Relaxed structures from a DFT study of interstitial Pd in BiSbTe3 (P2/m)

They can include metastable forms and reference structures, such as a clean host or a free molecule. Learned potentials proposed many of the starting structures, and made any amorphous part.

A periodic cell (Bi10PdSb10Te30, charge +1, atomic moments summing to 0.7 μB), relaxed in r2SCAN+rVV10:
51
Lattice="-7.5259 8.6777 0.0044 5.0161 4.3389 10.3884 2.5098 8.6777 -10.3928" pbc="T T T"
Sb 1.188 10.912 -8.327
Bi -2.529 13.074 -8.309
Te 0.053 8.733 -6.659
Te 3.704 10.905 -6.674
Te 0.062 13.049 -6.665
Te -3.787 15.246 -6.591
Pd 3.543 10.948 -3.959
Te -1.212 10.899 -3.804
Te 2.369 13.332 -3.776
Te -1.195 6.54 -3.722
Te 2.39 8.532 -3.749
Te -1.18 15.249 -3.718
Te -5.128 13.056 -3.646
Sb 1.36 10.902 -2.235
Bi 4.989 13.048 -2.061
Bi -2.527 17.416 -2.073
Bi -2.436 8.732 -2.01
Sb -6.285 10.84 -1.983
Bi -2.489 13.046 -2.039
Sb 1.186 6.422 -1.842
Sb 1.182 15.336 -1.817
Te -0.032 0.056 0.014
Te -0.001 4.369 0.026
Te -3.748 6.553 0.021
Te 3.767 6.551 0.011
Te 0.006 8.72 0.046
Te -3.755 10.895 0.025
Te 3.769 10.912 0.028
Te -0.014 13.089 0.044
Te 3.756 15.245 0.028
Te -0.034 17.429 0.024
Bi 2.546 4.45 2.025
Sb -1.203 6.617 1.988
Bi -5.015 8.706 2.015
Sb -1.243 10.892 2.021
Bi 2.443 13.062 2.039
Sb -1.22 15.223 2.004
Bi 2.525 8.764 2.066
Sb 6.255 10.94 2.065
Te -2.42 8.716 3.702
Te 5.108 8.743 3.732
Te -2.403 13.052 3.716
Te 1.233 6.588 3.782
Te 1.207 10.89 3.803
Te 1.174 15.232 3.793
Te 3.82 6.543 6.615
Te -3.678 10.896 6.614
Te -0.062 13.058 6.733
Te -0.124 8.77 6.764
Bi 2.503 8.68 8.333
Sb -1.218 10.932 8.503

A periodic cell (Bi10PdSb10Te30, charge +1, atomic moments summing to 0.7 μB), relaxed in r2SCAN+rVV10:
51
Lattice="-7.5259 8.6777 0.0044 5.0161 4.3389 10.3884 2.5098 8.6777 -10.3928" pbc="T T T"
Sb 1.24 10.836 -8.355
Bi -2.529 12.953 -8.244
Te 0.182 8.549 -6.656
Te 0.14 13.056 -6.661
Te 3.704 10.832 -6.62
Te -3.854 15.176 -6.635
Pd -1.363 10.778 -6.389
Te -1.258 6.487 -3.785
Te -1.246 15.167 -3.785
Te 2.409 8.678 -3.694
Te -1.231 10.82 -3.687
Te -5.145 13.031 -3.687
Te 2.425 12.987 -3.702
Sb 1.217 15.122 -2.05
Sb 1.173 6.473 -2.042
Bi -2.573 8.597 -1.989
Sb -6.31 10.837 -2.003
Sb 1.274 10.817 -1.998
Bi -2.523 13.032 -1.994
Bi 5.038 13.005 -2.021
Bi -2.51 17.35 -2.024
Te -0.034 4.315 -0.017
Te -3.8 6.479 0.009
Te 3.701 6.517 -0.008
Te -0.038 8.685 0.007
Te -3.788 10.84 0.007
Te 3.741 10.839 -0.008
Te -0.005 13.002 -0.015
Te 7.513 13.002 -0.012
Te 3.733 15.163 -0.018
Te -0.005 17.32 -0.017
Sb -1.375 15.152 1.848
Sb -1.23 6.599 1.904
Sb 6.311 10.764 1.859
Bi 2.437 4.337 2.039
Bi -5.041 8.667 2.041
Sb -1.264 10.885 1.996
Bi 2.466 8.736 2.079
Bi 2.51 13.085 2.166
Te 5.09 8.629 3.625
Te -2.423 8.669 3.676
Te -2.479 13.021 3.671
Te 1.165 6.518 3.753
Te 1.178 10.86 3.817
Te 0.989 15.197 3.838
Te 3.784 6.501 6.608
Te -3.73 10.832 6.61
Te -0.118 8.661 6.677
Te -0.125 13.009 6.694
Bi 2.48 8.627 8.359
Sb -1.304 10.811 8.359

A periodic cell (Bi10PdSb10Te30), relaxed in r2SCAN+rVV10 with forces of up to 0.14 eV/Å left:
51
Lattice="-7.5259 8.6777 0.0044 5.0161 4.3389 10.3884 2.5098 8.6777 -10.3928" pbc="T T T"
Sb 1.352 10.746 -8.281
Bi -2.625 13.012 -8.304
Te 0.023 8.606 -6.671
Te 3.827 10.826 -6.566
Te 0.082 12.988 -6.607
Te -3.864 15.213 -6.607
Te -1.216 6.498 -3.82
Te -1.239 10.82 -3.771
Te -1.285 15.16 -3.806
Te 2.383 8.715 -3.723
Te -5.13 13.001 -3.716
Te 2.407 13.026 -3.722
Bi -2.516 8.615 -2.064
Bi -2.535 12.978 -2.055
Bi 5.02 12.969 -2.075
Sb 1.2 15.156 -2.07
Bi -2.53 17.33 -2.064
Sb 1.223 6.498 -2.041
Sb -6.296 10.77 -2.031
Sb 1.207 10.807 -2.001
Te 0.114 4.302 -0.128
Te -0.004 8.664 -0.053
Te 3.654 15.123 -0.108
Te -3.821 6.482 -0.046
Te 3.734 6.491 -0.028
Te -3.783 10.808 -0.018
Te 3.746 10.84 -0.034
Te -0.034 13.005 -0.009
Te -0.047 17.343 -0.019
Pd -2.382 4.188 0.981
Sb -1.255 15.18 1.942
Bi 2.527 4.329 2.023
Bi -5.02 8.664 2.031
Bi 2.483 8.677 2
Sb -1.25 10.844 1.955
Sb 6.253 10.844 1.97
Bi 2.464 13.015 2.011
Sb -1.211 6.527 2.102
Te 5.092 8.66 3.649
Te -2.45 8.683 3.712
Te 1.19 10.829 3.731
Te -2.414 12.988 3.658
Te 1.281 6.492 3.794
Te 1.158 15.136 3.775
Te 3.823 6.436 6.547
Te -0.132 8.658 6.645
Te -3.737 10.812 6.588
Te -0.097 12.945 6.662
Bi 2.517 8.611 8.237
Sb -1.302 10.812 8.384
Te -2.52 12.993 10.343

A periodic cell (Bi10PdSb10Te30), relaxed in r2SCAN+rVV10:
51
Lattice="-7.5259 8.6777 0.0044 5.0161 4.3389 10.3884 2.5098 8.6777 -10.3928" pbc="T T T"
Te 2.514 8.686 -10.331
Sb 1.279 10.864 -8.352
Bi -2.492 13.048 -8.305
Te 0.093 8.657 -6.676
Te 3.715 10.855 -6.574
Te 0.102 13.014 -6.644
Te -3.805 15.186 -6.568
Pd -2.828 8.852 -4.867
Te -1.174 10.825 -3.752
Te -1.224 6.545 -3.72
Te -1.212 15.173 -3.72
Te 2.431 8.684 -3.638
Te -5.122 13.025 -3.624
Te 2.433 13.018 -3.644
Bi -2.509 8.67 -2.004
Bi -2.515 12.981 -2.009
Bi 5.037 13.007 -1.982
Bi -2.487 17.333 -1.991
Sb 1.26 6.509 -1.915
Sb 1.292 10.824 -1.925
Sb -6.314 10.889 -1.881
Sb 1.238 15.162 -1.948
Te -0.018 4.357 0.046
Te 3.755 6.496 0.027
Te 3.775 10.841 0.043
Te -0.008 13.009 0.036
Te 3.768 15.194 0.033
Te -3.772 6.504 0.07
Te 0.01 8.686 0.056
Te -3.762 10.864 0.089
Te 0.011 17.334 0.054
Sb 6.305 10.849 2.021
Sb -1.256 10.877 2.031
Bi 2.503 13.043 2.04
Sb -1.276 15.196 1.993
Bi 2.486 4.356 2.082
Sb -1.234 6.537 2.064
Bi -5.028 8.693 2.09
Bi 2.483 8.708 2.099
Te -2.412 8.674 3.744
Te 5.116 8.661 3.711
Te -2.441 13.018 3.722
Te 1.199 6.526 3.834
Te 1.238 10.914 3.845
Te 1.19 15.161 3.812
Te 3.815 6.519 6.69
Te -3.717 10.836 6.686
Te -0.102 8.697 6.751
Te -0.206 13.035 6.763
Bi 2.502 8.677 8.396
Sb -1.288 10.801 8.482

A periodic cell (Bi10PdSb10Te30, charge +2), relaxed in r2SCAN+rVV10:
51
Lattice="-7.5259 8.6777 0.0044 5.0161 4.3389 10.3884 2.5098 8.6777 -10.3928" pbc="T T T"
Sb 1.162 10.816 -8.527
Bi -2.514 13.09 -8.301
Te 0.048 8.692 -6.72
Te 0.104 12.971 -6.75
Te 3.555 10.842 -6.562
Te -3.813 15.207 -6.567
Te -1.174 6.519 -3.779
Te -1.2 10.858 -3.79
Te -1.222 15.183 -3.798
Te 2.413 8.688 -3.708
Te -5.11 13.009 -3.72
Te 2.412 13.037 -3.696
Sb -6.279 10.792 -2.058
Sb 1.242 6.489 -2.019
Bi -2.44 8.689 -2.026
Sb 1.252 10.857 -2.005
Bi -2.506 12.984 -2.047
Bi 5.027 13.055 -2.008
Sb 1.205 15.158 -2.038
Bi -2.547 17.287 -2.007
Te 0.028 4.32 -0.017
Te -3.761 6.503 -0.011
Te -7.51 8.676 -0.011
Te 0.013 8.656 -0.003
Te -3.776 10.846 -0.009
Te 3.765 10.853 -0.003
Te -0.01 13.005 -0.024
Te -3.762 15.182 0.008
Te 3.737 15.2 -0.008
Te -0.011 17.368 0.007
Sb -1.186 6.425 1.872
Sb -1.186 15.331 1.909
Bi 2.504 8.679 2.042
Sb 6.286 10.91 2.009
Bi 2.449 13.018 2.031
Bi 2.52 4.294 2.14
Bi -4.997 8.738 2.139
Sb -1.26 10.857 2.072
Te -2.328 8.541 3.736
Te 5.127 8.689 3.677
Te -2.345 13.082 3.749
Te 1.185 6.499 3.762
Te 1.213 10.837 3.779
Te 1.195 15.202 3.756
Pd -3.798 10.808 4.027
Te 3.795 6.507 6.585
Te -0.069 8.694 6.683
Te -3.712 10.85 6.691
Te -0.043 12.996 6.67
Bi 2.547 8.688 8.347
Sb -1.187 10.837 8.359

A periodic cell (Bi10PdSb10Te30, charge +2), relaxed in r2SCAN+rVV10:
51
Lattice="-7.5259 8.6777 0.0044 5.0161 4.3389 10.3884 2.5098 8.6777 -10.3928" pbc="T T T"
Sb 1.261 10.869 -8.335
Bi -2.509 13.05 -8.346
Te 0.077 8.647 -6.686
Te 0.094 13.004 -6.674
Te 3.73 10.863 -6.605
Te -3.792 15.189 -6.643
Te -1.224 6.49 -3.792
Te -1.229 10.836 -3.756
Te -1.208 15.16 -3.796
Te 2.426 8.7 -3.72
Te -5.112 13.024 -3.723
Te 2.422 13.014 -3.715
Sb 1.25 6.485 -2.068
Bi -2.505 12.979 -2.055
Sb 1.215 15.136 -2.05
Bi -2.448 8.641 -2.019
Sb -6.336 10.831 -2.03
Sb 1.261 10.838 -1.99
Bi 5.018 13.039 -2.043
Bi -2.487 17.288 -2.046
Te -0.002 4.327 -0.004
Te -3.759 6.513 0.024
Te 3.745 6.569 -0.015
Te 0.014 8.673 -0.012
Te -3.771 10.839 -0.028
Te 3.76 10.843 -0.008
Te -0.01 13.041 -0.024
Te 7.511 13.012 -0.005
Te 3.773 15.125 -0.002
Te 0.002 17.32 0.012
Sb -1.269 10.876 1.827
Bi 2.479 4.33 1.993
Sb -1.191 6.532 2.03
Bi -5.071 8.713 2.014
Bi 2.505 8.651 2.035
Sb 6.266 10.855 1.973
Bi 2.49 13.086 2.029
Sb -1.212 15.237 2.037
Te -2.435 12.971 3.64
Te -2.417 8.732 3.671
Te 5.101 8.673 3.698
Te 1.219 6.483 3.76
Te 1.108 10.87 3.781
Te 1.208 15.208 3.783
Pd -1.252 10.85 5.194
Te 3.799 6.525 6.624
Te -3.623 10.831 6.598
Te -0.076 8.712 6.742
Te -0.092 12.948 6.715
Bi 2.54 8.681 8.385
Sb -1.237 10.823 8.553

A periodic cell (Bi10PdSb10Te30), relaxed in r2SCAN+rVV10:
51
Lattice="-7.5259 8.6777 0.0044 5.0161 4.3389 10.3884 2.5098 8.6777 -10.3928" pbc="T T T"
Sb 1.266 10.854 -8.456
Bi -2.49 13.049 -8.347
Te 0.1 8.672 -6.732
Te 0.122 12.997 -6.737
Te 3.753 10.813 -6.635
Te -3.797 15.22 -6.623
Pd -2.492 17.362 -5.203
Te -1.176 6.506 -3.779
Te -1.173 10.844 -3.78
Te -1.198 15.22 -3.787
Te 2.486 8.696 -3.724
Te -5.094 13.022 -3.706
Te 2.428 13.029 -3.684
Bi -2.465 8.67 -2.051
Bi -2.487 12.997 -2.059
Bi 5.042 12.981 -2.075
Sb 1.272 6.49 -2.005
Sb -6.273 10.834 -2.01
Sb 1.254 10.85 -1.981
Sb 1.291 15.177 -1.965
Bi -2.459 17.342 -2.013
Te 0.039 4.347 -0.007
Te -3.726 6.498 -0.024
Te 0.024 8.676 -0.014
Te -3.74 10.857 -0.02
Te 3.773 10.858 -0.002
Te 0.004 13.007 -0.023
Te -3.74 15.173 -0.003
Te 3.785 15.185 -0.017
Te 0.043 17.363 -0.003
Sb 6.273 10.863 1.948
Bi 2.531 4.358 2.03
Sb -1.211 6.504 1.955
Bi -5.022 8.69 1.987
Bi 2.513 8.683 2.022
Sb -1.225 10.864 1.978
Bi 2.506 13.03 2.03
Sb -1.205 15.197 1.984
Te -2.443 8.66 3.694
Te 5.129 8.66 3.664
Te -2.387 13.011 3.682
Te 1.222 6.51 3.754
Te 1.223 10.845 3.752
Te 1.237 15.199 3.76
Te 3.827 6.489 6.597
Te -3.68 10.811 6.601
Te -0.059 8.68 6.706
Te -0.065 13.03 6.693
Bi 2.555 8.66 8.328
Sb -1.209 10.831 8.41
Te -2.507 13.008 10.364

A periodic cell (Bi10PdSb10Te30, charge +1, atomic moments summing to 0.7 μB), relaxed in r2SCAN+rVV10:
51
Lattice="-7.5259 8.6777 0.0044 5.0161 4.3389 10.3884 2.5098 8.6777 -10.3928" pbc="T T T"
Te 2.504 8.685 -10.382
Sb 1.259 10.857 -8.358
Bi -2.511 13.046 -8.35
Te 0.079 8.656 -6.696
Te 0.096 13.009 -6.69
Te 3.721 10.864 -6.619
Te -3.803 15.192 -6.638
Te -1.216 6.484 -3.783
Te -1.215 10.836 -3.763
Te -1.207 15.166 -3.783
Te 2.428 8.693 -3.71
Te -5.114 13.019 -3.71
Te 2.423 13.018 -3.703
Bi -2.505 12.982 -2.052
Sb 1.253 6.497 -2.044
Bi -2.467 8.637 -2.036
Sb -6.331 10.838 -2.017
Sb 1.257 10.834 -1.993
Bi 5.017 13.034 -2.021
Sb 1.228 15.145 -2.026
Bi -2.489 17.304 -2.037
Te -0.001 4.334 -0.005
Te -3.762 6.515 0.015
Te 3.763 6.537 -0.007
Te 0.005 8.665 -0.024
Te -3.768 10.837 -0.018
Te 3.761 10.845 -0.008
Te -0.006 13.024 -0.016
Te 3.761 15.15 -0.008
Te 0.003 17.34 0.007
Sb -1.25 10.876 1.855
Bi 2.481 4.333 1.987
Sb -1.197 6.524 2.019
Bi -5.06 8.714 2.03
Bi 2.509 8.655 2.004
Sb 6.268 10.855 1.977
Bi 2.489 13.066 2.026
Sb -1.224 15.226 2.017
Te -2.427 12.974 3.647
Te 1.217 6.498 3.749
Te -2.41 8.711 3.68
Te 5.098 8.67 3.688
Te 1.157 10.856 3.762
Te 1.211 15.206 3.772
Pd -1.254 10.844 5.191
Te 3.801 6.519 6.629
Te -3.669 10.835 6.618
Te -0.087 8.711 6.739
Te -0.105 12.974 6.704
Bi 2.535 8.68 8.393
Sb -1.258 10.821 8.528

A periodic cell (Bi10PdSb10Te30, charge +3, atomic moments summing to 2 μB), relaxed in r2SCAN+rVV10:
51
Lattice="-7.5259 8.6777 0.0044 5.0161 4.3389 10.3884 2.5098 8.6777 -10.3928" pbc="T T T"
Sb 1.278 10.811 -8.424
Bi -2.441 13.023 -8.342
Te 0.1 8.682 -6.711
Te 0.146 12.957 -6.71
Te 3.769 10.789 -6.624
Te -3.753 15.233 -6.637
Pd -2.49 17.357 -5.207
Te -1.153 6.515 -3.804
Te -1.157 10.872 -3.789
Te -1.212 15.244 -3.799
Te 2.544 8.696 -3.728
Te -5.096 12.998 -3.734
Te 2.412 13.073 -3.709
Bi -2.419 8.671 -2.065
Sb -6.264 10.778 -2.082
Bi -2.519 12.984 -2.067
Bi 4.997 13.007 -2.079
Sb 1.274 6.447 -2.012
Sb 1.246 10.898 -2.003
Sb 1.279 15.219 -1.996
Bi -2.47 17.34 -1.919
Te -3.74 6.489 -0.068
Te 0.029 4.401 -0.011
Te 0.024 8.678 -0.015
Te -3.726 10.873 -0.05
Te 3.786 10.865 0.039
Te 0.015 12.95 -0.014
Te -3.753 15.159 0.022
Te 3.785 15.185 -0.017
Te 0.057 17.361 0.013
Bi -5.011 8.693 1.893
Sb 6.261 10.901 1.95
Bi 2.566 4.369 2.037
Sb -1.204 6.458 1.975
Bi 2.465 8.683 2.038
Sb -1.232 10.906 1.987
Bi 2.473 13.025 2.064
Sb -1.216 15.256 2.055
Te -2.504 8.659 3.702
Te 5.113 8.691 3.683
Te -2.384 13.035 3.71
Te 1.203 6.479 3.76
Te 1.194 10.835 3.778
Te 1.232 15.212 3.785
Te 3.829 6.476 6.573
Te -3.728 10.799 6.613
Te -0.055 8.671 6.684
Te -0.047 13.003 6.671
Bi 2.589 8.664 8.297
Sb -1.196 10.794 8.407
Te -2.521 13.01 10.35

A periodic cell (Bi20PdSb20Te60, charge +2), relaxed in r2SCAN+rVV10:
101
Lattice="10.0357 4.3389 -10.3972 -2.5098 13.0166 10.3928 12.5419 4.3389 10.384" pbc="T T T"
Te 7.603 4.313 -6.692
Te 11.22 6.479 -6.642
Te 13.896 6.541 -3.775
Te 9.991 4.381 -3.697
Te 6.348 6.524 -3.746
Te 9.968 8.704 -3.685
Bi 5.014 4.348 -2.036
Sb 8.771 6.525 -1.988
Sb 16.323 6.605 -2.025
Bi 12.555 8.699 -2.05
Sb 8.795 10.841 -1.962
Te 15.118 8.642 -0.086
Te 3.727 2.184 -0.007
Te 7.524 4.346 -0.018
Te 3.74 6.498 0.01
Te 11.312 6.521 -0.018
Te 7.527 8.672 0.011
Te 11.323 10.834 -0.001
Te 7.561 13.008 0.036
Te 7.511 17.341 0.011
Bi 2.496 4.32 2.041
Bi 10.016 4.371 1.98
Sb 6.279 6.493 1.98
Sb 13.822 6.518 1.98
Bi 10.038 8.669 2.028
Sb 6.279 10.805 2.032
Sb 21.356 10.793 1.964
Sb 13.808 10.88 2.013
Bi 10.019 12.999 2.041
Bi 17.588 13.016 2.003
Sb 6.293 15.164 2.012
Sb 13.797 15.25 1.956
Bi 10.012 17.353 2.015
Bi 2.465 8.649 2.057
Bi 17.563 8.682 2.067
Te 5.083 4.314 3.677
Te 8.702 6.494 3.738
Te 5.06 8.637 3.69
Te 12.615 8.676 3.676
Te 5.09 12.991 3.709
Te 12.637 13.01 3.659
Te 20.146 12.995 3.675
Te 16.285 15.256 3.742
Te 12.613 17.353 3.665
Te 1.155 6.479 3.766
Te 16.238 6.511 3.757
Te 8.719 10.823 3.76
Te 16.253 10.881 3.751
Te 8.728 15.167 3.75
Te 3.831 6.539 6.634
Te 11.342 6.477 6.623
Te 11.355 10.848 6.618
Te 3.813 10.868 6.635
Te 3.823 15.211 6.625
Te 11.39 15.195 6.626
Te 15.176 17.333 6.63
Te 7.449 4.362 6.7
Te -0.071 8.682 6.718
Te 7.448 8.705 6.683
Te 14.979 8.68 6.7
Te 7.449 13.045 6.675
Te 14.99 12.984 6.714
Te 18.883 15.196 6.685
Bi 10.03 8.675 8.308
Bi 2.521 13.035 8.343
Bi 10.03 13.029 8.308
Bi 10.077 17.387 8.328
Bi 10.007 4.341 8.372
Sb 13.785 6.477 8.362
Sb 6.238 6.563 8.411
Bi 2.528 8.682 8.37
Sb -1.258 10.784 8.426
Sb 13.771 10.84 8.396
Sb 6.247 10.871 8.372
Bi 17.578 12.987 8.397
Sb 13.793 15.074 8.408
Sb 6.263 15.229 8.352
Bi 17.572 17.32 8.499
Te 4.981 13.027 10.347
Te 12.551 13.059 10.33
Te 8.795 15.217 10.345
Te 8.778 6.509 10.386
Te 5.03 8.692 10.373
Te 1.252 10.848 10.391
Te 8.792 10.841 10.353
Te 16.287 15.158 10.423
Te 12.532 17.316 10.439
Te 16.291 19.533 10.413
Te 12.475 8.715 10.46
Bi 7.511 13.053 12.269
Sb 3.745 15.194 12.345
Sb 11.269 10.754 12.4
Sb 11.29 15.3 12.36
Bi 15.052 17.346 12.461
Te 9.906 13.039 14.138
Te 6.2 15.177 14.082
Te 13.694 15.179 14.143
Te 10.094 17.39 14.056
Pd 7.52 13.016 15.579
Te 8.796 15.117 17.025
Te 12.444 17.363 17.109

A periodic cell (Bi20PdSb20Te60, charge +1, atomic moments summing to 0.7 μB), relaxed in r2SCAN+rVV10:
101
Lattice="10.0357 4.3389 -10.3972 -2.5098 13.0166 10.3928 12.5419 4.3389 10.384" pbc="T T T"
Te 7.604 4.321 -6.697
Te 11.224 6.495 -6.645
Te 6.34 6.523 -3.752
Te 13.887 6.52 -3.765
Te 9.977 4.362 -3.694
Te 9.965 8.701 -3.681
Bi 5.022 4.35 -2.032
Sb 8.766 6.511 -1.992
Sb 16.313 6.54 -2.004
Bi 12.556 8.677 -2.042
Sb 8.789 10.85 -1.975
Te 3.75 2.177 -0.003
Te 7.522 4.34 -0.014
Te 3.755 6.512 0.001
Te 11.295 6.507 -0.009
Te 7.527 8.678 0.006
Te 15.081 8.659 -0.036
Te 11.3 10.842 -0.006
Te 7.551 13.014 0.027
Bi 2.494 4.342 2.034
Bi 10.02 4.345 2.007
Sb 6.284 6.506 1.984
Sb 13.811 6.507 1.984
Bi 2.479 8.668 2.044
Bi 10.028 8.669 2.024
Bi 17.558 8.68 2.049
Sb 6.285 10.834 2.012
Sb 21.346 10.829 1.976
Sb 13.812 10.852 1.984
Bi 10.028 13.008 2.048
Bi 17.571 13.018 2.016
Sb 6.291 15.18 2.006
Sb 13.792 15.216 1.967
Bi 10.014 17.357 2.022
Te 5.085 4.318 3.676
Te 8.71 6.495 3.744
Te 5.073 8.656 3.685
Te 12.616 8.668 3.675
Te 16.243 10.86 3.744
Te 5.086 13.002 3.697
Te 12.632 13.009 3.668
Te 20.142 13.004 3.671
Te 12.607 17.349 3.674
Te 1.164 6.498 3.756
Te 16.239 6.504 3.751
Te 8.719 10.83 3.757
Te 8.721 15.178 3.755
Te 16.269 15.234 3.757
Te 3.824 6.526 6.636
Te 11.347 6.497 6.632
Te 3.819 10.858 6.629
Te 11.351 10.853 6.625
Te 3.821 15.205 6.628
Te 11.376 15.194 6.631
Te 18.877 15.213 6.641
Te 7.449 4.353 6.706
Te -0.067 8.686 6.711
Te 7.446 8.696 6.689
Te 14.976 8.688 6.702
Te 7.453 13.032 6.687
Te 14.987 13.015 6.704
Te 15.092 17.349 6.664
Bi 10.033 8.677 8.327
Bi 2.511 13.027 8.336
Bi 10.038 13.023 8.333
Bi 10.06 17.367 8.34
Bi 10.02 4.339 8.36
Sb 6.245 6.528 8.399
Sb 13.779 6.505 8.392
Bi 2.525 8.679 8.364
Sb -1.252 10.819 8.417
Sb 13.78 10.85 8.392
Sb 6.248 10.855 8.378
Bi 17.571 13.012 8.368
Sb 13.794 15.14 8.401
Sb 6.255 15.201 8.372
Bi 17.585 17.334 8.451
Te 8.777 6.509 10.386
Te 5.024 8.688 10.385
Te 12.51 8.698 10.412
Te 1.252 10.848 10.391
Te 8.783 10.841 10.366
Te 4.988 13.021 10.358
Te 12.542 13.037 10.363
Te 8.785 15.204 10.361
Te 16.297 15.17 10.408
Te 12.539 17.337 10.406
Te 16.299 19.533 10.402
Te 20.058 21.685 10.384
Bi 7.496 13.039 12.316
Sb 11.278 10.819 12.382
Sb 3.749 15.185 12.36
Sb 11.287 15.233 12.369
Bi 15.044 17.351 12.436
Te 9.988 13.025 14.104
Te 6.205 15.161 14.126
Te 13.706 15.18 14.138
Te 10.093 17.359 14.064
Pd 7.519 13.018 15.582
Te 8.811 15.138 17.012
Te 12.45 17.363 17.1

A periodic cell (Bi20PdSb20Te60), relaxed in r2SCAN+rVV10:
101
Lattice="10.0357 4.3389 -10.3972 -2.5098 13.0166 10.3928 12.5419 4.3389 10.384" pbc="T T T"
Te 7.601 4.332 -6.678
Te 11.215 6.495 -6.62
Te 6.344 6.498 -3.755
Te 13.867 6.491 -3.752
Te 9.967 4.33 -3.69
Te 9.966 8.666 -3.687
Bi 5.045 4.331 -2.023
Sb 8.77 6.503 -1.994
Sb 16.283 6.488 -1.983
Bi 12.548 8.656 -2.013
Sb 8.772 10.834 -1.974
Te 3.747 2.15 -0.008
Te 7.538 4.333 0
Te 3.761 6.493 0.016
Te 11.278 6.485 0.008
Te 7.529 8.668 0.011
Te 15.064 8.694 0.002
Te 11.294 10.835 0.014
Te 18.812 10.854 0.006
Te 7.529 13.004 0.019
Te 15.066 13.023 0.012
Te 11.304 15.175 0.007
Te 7.521 17.342 -0.001
Sb 13.834 6.559 1.904
Bi 2.496 4.323 2.045
Sb 6.285 6.488 2.001
Bi 10.03 8.654 2.043
Bi 17.559 8.68 2.044
Sb 6.285 10.832 2.011
Sb 21.331 10.822 1.999
Sb 13.815 10.866 2.006
Bi 10.031 12.999 2.043
Bi 17.553 13.03 2.048
Sb 6.278 15.169 2.001
Sb 13.831 15.193 2.009
Bi 10.005 17.33 2.04
Bi 10.038 4.277 2.139
Bi 2.492 8.654 2.05
Te 5.084 4.316 3.675
Te 16.225 6.521 3.744
Te 5.087 8.664 3.706
Te 12.628 8.681 3.678
Te 5.086 13.011 3.709
Te 12.621 13.025 3.709
Te 20.158 13.01 3.675
Te 12.607 17.371 3.666
Te 1.171 6.483 3.751
Te 8.707 6.504 3.783
Te 8.715 10.837 3.77
Te 16.242 10.855 3.772
Te 8.705 15.174 3.774
Te 16.238 15.189 3.795
Te 3.833 6.485 6.638
Te 11.338 6.501 6.631
Te 3.841 10.825 6.639
Te 11.36 10.841 6.633
Te 3.836 15.173 6.636
Te 11.362 15.174 6.636
Te 18.88 15.168 6.648
Te 7.436 4.336 6.719
Te -0.05 8.662 6.732
Te 7.455 8.673 6.699
Te 14.98 8.671 6.695
Te 7.46 13.009 6.698
Te 14.981 13.003 6.708
Te 14.972 17.328 6.717
Sb 13.767 6.485 8.341
Bi 10.018 4.359 8.392
Sb 6.253 6.518 8.4
Bi 2.538 8.657 8.382
Bi 10.03 8.702 8.383
Sb 6.264 10.841 8.395
Sb 13.78 10.841 8.398
Bi 2.559 13.007 8.379
Bi 10.042 13.02 8.374
Bi 17.573 13.004 8.38
Sb 6.273 15.18 8.412
Sb 13.778 15.168 8.406
Bi 10.041 17.338 8.38
Bi 17.557 17.323 8.396
Sb -1.22 10.838 8.453
Te 12.544 8.645 10.381
Te 8.771 10.857 10.398
Te 5.04 13.007 10.396
Te 12.534 13.014 10.407
Te 8.773 15.176 10.393
Te 16.3 15.172 10.405
Te 12.537 17.331 10.408
Te 16.297 19.516 10.404
Sb 11.329 10.777 12.274
Sb 3.699 15.177 12.257
Bi 15.031 17.348 12.438
Sb 11.273 15.173 12.473
Bi 7.543 13.075 12.558
Te 10.175 17.443 14.149
Te 10.198 12.899 14.164
Te 13.736 15.176 14.174
Pd 8.682 15.148 14.337
Te 6.011 15.191 14.26
Te 8.844 15.172 17.088
Te 12.487 17.328 17.097

A periodic cell (Bi10PdSb10Te30, charge +2), relaxed in r2SCAN+rVV10 with forces of up to 0.28 eV/Å left:
51
Lattice="-7.5259 8.6777 0.0044 5.0161 4.3389 10.3884 2.5098 8.6777 -10.3928" pbc="T T T"
Bi -2.518 12.995 -8.347
Sb 1.404 10.986 -8.189
Te 0.057 13.006 -6.617
Te -3.706 15.166 -6.562
Te 0.087 8.623 -6.544
Te 3.828 10.798 -6.521
Te -1.195 6.512 -3.783
Te -1.201 10.836 -3.755
Te 2.409 12.974 -3.751
Te -1.199 15.175 -3.797
Te 2.417 8.626 -3.691
Te -5.086 13.057 -3.73
Bi 5.066 12.976 -2.184
Bi -2.444 17.346 -2.07
Sb 1.241 6.452 -2.018
Bi -2.474 8.653 -2.024
Sb -6.256 10.839 -2.033
Sb 1.261 10.84 -2.036
Bi -2.486 13.013 -2.04
Sb 1.24 15.153 -2.004
Te 3.707 15.183 -0.086
Te -0.012 4.257 0.017
Te -3.771 6.479 -0.015
Te 3.755 6.492 -0.002
Te 0.004 8.631 0.04
Te -3.764 10.837 -0.009
Te 3.806 10.868 -0.006
Te -0.006 12.996 -0.004
Te 0.027 17.329 -0.041
Pd 5.251 13.177 1.106
Bi 2.544 4.358 2.04
Sb -1.214 6.537 1.986
Bi -4.984 8.656 2.029
Sb -1.238 10.838 1.965
Sb -1.253 15.204 1.994
Bi 2.518 8.714 2.052
Sb 6.362 10.82 2.147
Bi 2.404 13.021 2.146
Te -2.402 8.639 3.678
Te 5.086 8.611 3.747
Te -2.393 12.984 3.688
Te 1.229 6.503 3.764
Te 1.169 10.797 3.818
Te 1.157 15.213 3.81
Te -3.697 10.789 6.526
Te 3.834 6.509 6.551
Te -0.063 8.615 6.66
Te -0.051 13.016 6.68
Bi 2.523 8.615 8.314
Sb -1.22 10.796 8.344
Te -2.367 12.971 10.24
